[r2SCAN] VLi4N3 [Ibca, #73]: average QTAIM atomic volume of Li = 3.0 Å3, average QTAIM atomic volume of V = 8.1 Å3, average QTAIM atomic volume of N = 18.3 Å3
[r2SCAN] PtZnO3 [R-3, #148]: electron band mass = 1.30 m_e
[r2SCAN] CsPuH2F6 [C2/c]: atomic volume = 16 Å^3/atom
[r2SCAN] Al6ZnRu5 [Immm, #71]: 4d orbital population per Ru atom (occupied states) = 7.7, centroid of the occupied Ru 4d PDOS (EF = 0) = -2.24 eV, 3d orbital population per Zn atom (occupied states) = 9.9, centroid of the occupied Zn 3d PDOS (EF = 0) = -7.82 eV, 3p orbital population per Al atom (occupied states) = 2.1, centroid of the occupied Al 3p PDOS (EF = 0) = -3.98 eV
[r2SCAN] ZnCuNi2 [P4/mmm, #123]: average QTAIM atomic volume of Ni = 11.5 Å3, average QTAIM atomic volume of Cu = 11.0 Å3, average QTAIM atomic volume of Zn = 10.8 Å3
[HSE06] C12H9F6N4P [P21, #4]: computed energy band gap = 4.8 eV
[r2SCAN] In2Rh2Zr [P-3m1, #164]: atomic volume = 19 Å^3/atom
[r2SCAN] AlZnPt2 [P4/mmm, #123]: mean Bader effective charge QB of Pt = -1.42 e, mean Bader effective charge QB of Zn = 0.61 e, mean Bader effective charge QB of Al = 2.23 e
[r2SCAN] Cu2Pd8Mn [C2/m, #12]: volume dependence of the magnetic moment, ∂ln m/∂ln V = 0.24, bulk modulus −V(∂P/∂V) = 171 GPa
[r2SCAN] Cu4Sr3Si4 [Immm, #71]: plasma frequency ωp = 3.89 eV, rms electron group velocity at EF = 5.25 ×10⁵ m/s, ρ0λ product = 17.7 ×10⁻¹⁶ Ω m², ωp,min = 3.14 eV, max. plasma freq. = 4.51 eV, resistivity scaling figure of merit ρλ for the best axis = 13.9 ×10⁻¹⁶ Ω m²
[r2SCAN] Ba2Ga5Ge3 [Ibam]: electric field gradient Vzz at Ba = 2.31 ×10²¹ V/m², barium electric field gradient (EFG) asymmetry parameter = 0.18, magnitude of CQ(Ba) = 13.2 MHz, max. NQR freq. (Ba) = 6.63 MHz
[r2SCAN] SnZn3Y4 [R-3m, #166]: maximum ρλ over the transport axes = 31.7 ×10⁻¹⁶ Ω m²
[r²SCAN+rVV10] NbTiS4 [P2/m, #10]: C11 = 162 GPa, C12 = 33.1 GPa, C13 = 10.5 GPa, C22 = 165 GPa, C23 = 11.2 GPa, C33 = 44.7 GPa
[r2SCAN] Ni3FeGe [C2/c, #15]: plasma frequency ωp = 4.67 eV, rms electron group velocity at EF = 4.48 ×10⁵ m/s, ρ0λ product = 12.9 ×10⁻¹⁶ Ω m², ωp,min = 3.76 eV, max. plasma freq. = 5.40 eV, resistivity scaling figure of merit ρλ for the best axis = 10.2 ×10⁻¹⁶ Ω m²
[r2SCAN] In8FeSc2 [P4/mmm, #123]: maximum ρλ over the transport axes = 26.9 ×10⁻¹⁶ Ω m²
[r²SCAN+rVV10] Bi2PbSe2S2 [R-3m, #166]: mean Bader effective charge QB of Pb = 1.05 e, mean Bader effective charge QB of Bi = 1.17 e, mean Bader effective charge QB of Se = -0.66 e, mean Bader effective charge QB of S = -1.04 e